With GGA-PBE, we obtain for Mg7V2O9 [P-31m] a net magnetization of 0.00 μB/atom. With r2SCAN+rVV10, we obtain for Zn₈(ClO₄)(NO₃)₁₅ [R3] a calculated energy gap of 2.90 eV. With HSE06 hybrid DFT, we obtain for trisodium phosphate (Na₃PO₄) [P4̄3n] a calculated energy gap of 5.68 eV. Calculations on ThCr2Si2-type LaCo₂Si₂ [I4/mmm] with r2SCAN meta-GGA yield a shear modulus of elasticity of 82 GPa and a Young's modulus E of 201 GPa. Calculations on Lu₃Zn₂P₃S₂ [R3̄m] with r2SCAN+rVV10 yield a ΔEf of -1.48 eV per atom. With r2SCAN+U fit to orders, Monte Carlo, we obtain for K2NiF4-type K₂FeF₄ a Néel temperature from energy mapping of 45 K. As measured, K2FeF4 (I4/mmm) has a Néel temperature of 63 K (neutron diffraction). Calculations on V₆CoRh [Pm3̄] with r2SCAN meta-GGA yield a ρ_calc of 7.55 g/cm^3, an E_hull (compound itself excluded from the hull) of 11 meV atom⁻¹, a cohesive energy per atom of 5.03 eV per atom and a density of states at the Fermi level of 0.54 per eV per atom. With r2SCAN meta-GGA, we obtain for barium erbium niobate (Ba₂ErNbO₆) [Fm3̄m] an atomic volume of 14.9 Å^3/atom. With r2SCAN+U, we obtain for mercuric chromate (HgCrO₄) [Cmcm] a net magnetization of 0.00 μB/atom. Calculations on V₂ReO₆ [P4₂/mnm] with r2SCAN meta-GGA yield a ρ_calc of 6.86 g/cm^3, an E_hull (compound itself excluded from the hull) of 10 meV atom⁻¹, a cohesive energy per atom of 6.07 eV per atom and a density of states at the Fermi level of 0.34 per eV per atom. Calculations on HgAs [Pbca] with r2SCAN meta-GGA yield an atomic volume of 26.4 Å^3/atom. With r2SCAN+rVV10, we obtain for NaPt₃Pb₂ [P6₃/mmc] a calculated energy gap of 0.00 eV. With r2SCAN+U+rVV10, we obtain for BeCrF₄ [C2/c] a ΔEf of -3.05 eV per atom. With r2SCAN+U+rVV10, we obtain for VTcCl₆ [P2/m] a ρ_calc of 3.45 g/cm^3, an E_hull (compound itself excluded from the hull) of 70 meV atom⁻¹ and a density of states at the Fermi level of 0.12 per eV per atom. Calculations on CaSnBr4 [C2/m] with HSE06 hybrid DFT yield a calculated minimum direct band gap of 3.38 eV. With GGA-PBE, we obtain for Na3BS3 [P-1] a ρ_calc of 1.97 g/cm^3, an E_hull (compound itself excluded from the hull) of 6 meV atom⁻¹ and a cohesive energy per atom of 3.62 eV per atom.